GGA-PBE gives Tl2ZnI4 in P21 an average I nearest-neighbor distance of 2.648 Å.